We ran r2SCAN+rVV10 on Hg$_{3}$MnTe$_{4}$ (P$\bar{4}$3m) and found that its largest spin magnetic moment in an atom-centered sphere is 4.35 μ_B.
When LaCo$_{2}$Sn$_{2}$ (C2/m) is calculated with r2SCAN meta-GGA, the largest spin magnetic moment in an atom-centered sphere is 1.68 μ_B.
We ran r2SCAN meta-GGA on Ca$_{3}$V$_{2}$Cu$_{2}$P$_{4}$ (P$\bar{3}$m1) and found that its largest spin magnetic moment in an atom-centered sphere is 1.51 μ_B.
When Ca$_{2}$NbMoO$_{6}$ (P2$_{1}$/c) is calculated with r2SCAN+U, the largest spin magnetic moment in an atom-centered sphere is 1.68 μ_B, the average spin splitting in the highest 1 eV of occupied states is 0.021 eV, the average spin splitting in the lowest 1 eV of unoccupied states is 0.027 eV and the ΔE (lowest non-altermagnetic order minus lowest altermagnetic order) is 0.3 meV per magnetic atom.
We ran r2SCAN+rVV10 on K3PaU2S6 (C2/m) and found that its largest spin magnetic moment in an atom-centered sphere is 2.53 μ_B.
We ran r2SCAN meta-GGA on Mo$_{5}$FeRh$_{6}$ (Immm) and found that its largest spin magnetic moment in an atom-centered sphere is 3.04 μ_B.
When LiAc$_{3}$Co$_{2}$O$_{9}$ (P$\bar{3}$m1) is calculated with r2SCAN+U, the largest spin magnetic moment in an atom-centered sphere is 1.03 μ_B.
When NiMn$_{5}$O$_{4}$(BO$_{3}$)$_{2}$ (Pmc2$_{1}$) is calculated with r2SCAN+U, the largest spin magnetic moment in an atom-centered sphere is 4.18 μ_B, the average spin splitting in the highest 1 eV of occupied states is 0.002 eV and the average spin splitting in the lowest 1 eV of unoccupied states is 0.00 eV.
We ran r2SCAN meta-GGA on Mn$_{22}$GaC$_{6}$ (P$\bar{1}$) and found that its largest spin magnetic moment in an atom-centered sphere is 3.55 μ_B.
When VRhSb (F$\bar{4}$3m) is calculated with r2SCAN meta-GGA, the largest spin magnetic moment in an atom-centered sphere is 1.73 μ_B.
We ran r2SCAN meta-GGA on NbCr2Pt8 (Immm) and found that its largest spin magnetic moment in an atom-centered sphere is 2.98 μ_B.
We ran r2SCAN+rVV10 on SrMnGe$_{2}$S$_{6}$ (C2/c) and found that its largest spin magnetic moment in an atom-centered sphere is 4.15 μ_B.
We ran r2SCAN meta-GGA on NpAsSe (P21/m) and found that its largest spin magnetic moment in an atom-centered sphere is 3.68 μ_B.
When Mn$_{6}$O$_{7}$F$_{5}$ (P1) is calculated with r2SCAN+U, the largest spin magnetic moment in an atom-centered sphere is 3.34 μ_B.
When NbNi$_{3}$Pt$_{4}$ (I4/mmm) is calculated with r2SCAN meta-GGA, the largest spin magnetic moment in an atom-centered sphere is 0.83 μ_B.
When Ca$_{2}$Y$_{5}$Fe$_{2}$ (Cmce) is calculated with r2SCAN meta-GGA, the largest spin magnetic moment in an atom-centered sphere is 2.41 μ_B and the ΔE (lowest non-altermagnetic order minus lowest altermagnetic order) is -84 meV per magnetic atom.
When Y$_{2}$CoNi$_{2}$ (Immm) is calculated with r2SCAN meta-GGA, the largest spin magnetic moment in an atom-centered sphere is 1.86 μ_B.
We ran r2SCAN meta-GGA on La$_{3}$NiGeS$_{7}$ (P1) and found that its largest spin magnetic moment in an atom-centered sphere is 1.02 μ_B.
We ran r2SCAN+rVV10 on CoNbTe$_{2}$ (Cmce) and found that its largest spin magnetic moment in an atom-centered sphere is 1.18 μ_B, its average spin splitting in the highest 1 eV of occupied states is 0.022 eV, its average spin splitting in the lowest 1 eV of unoccupied states is 0.026 eV and its ΔE (lowest non-altermagnetic order minus lowest altermagnetic order) is 2.8 meV per magnetic atom.
When CuTeF6 (P-1) is calculated with r2SCAN+U, the largest spin magnetic moment in an atom-centered sphere is 0.80 μ_B.
When Sc3Se (Pnma) is calculated with r2SCAN meta-GGA, the largest spin magnetic moment in an atom-centered sphere is 0.24 μ_B, the average spin splitting in the highest 1 eV of occupied states is 0.030 eV, the average spin splitting in the lowest 1 eV of unoccupied states is 0.031 eV, the maximum current spin polarization is 16 % and the ΔE (lowest non-altermagnetic order minus lowest altermagnetic order) is 12 meV per magnetic atom.
We ran r2SCAN+U on CuHgCoF$_{6}$ (C2/c) and found that its largest spin magnetic moment in an atom-centered sphere is 2.64 μ_B.
When BaSc$_{2}$P$_{2}$ (P$\bar{3}$m1) is calculated with r2SCAN+rVV10, the largest spin magnetic moment in an atom-centered sphere is 0.21 μ_B.
We ran r2SCAN meta-GGA on Y$_{6}$FeGa$_{2}$ (P$\bar{6}$2m) and found that its largest spin magnetic moment in an atom-centered sphere is 2.66 μ_B.